crystal, symmetry, theory, remark, result
InSi23 (111), "Pm-3n, #223", r²SCAN, "on the Si side of (111), next to Si", barrier to splitting gaseous N2 in r2SCAN 1.85 eV
TiAl12 (0001), "P6_3/m, #176", r²SCAN, "on (0001), next to Al and Ti", barrier to splitting gaseous N2 in r2SCAN 0.28 eV; transition-state energy for splitting N2 in r2SCAN 0.28 eV; energy of N2's fragments side by side in r2SCAN -3.15 eV
Ti3W2C4N (011), "Pmma, #51", r²SCAN, "on (011), with the saddle 0.90 eV below the gas", barrier to splitting gaseous N2 in r2SCAN 0.00 eV
TaWB2 (111), "Amm2, #38", r²SCAN, "on the TaB side of (111), next to Ta and W", barrier to splitting gaseous N2 in r2SCAN 0.50 eV
La3Ge2Si (021), "Cmcm, #63", r²SCAN, on (021), barrier to splitting gaseous N2 in r2SCAN 0.00 eV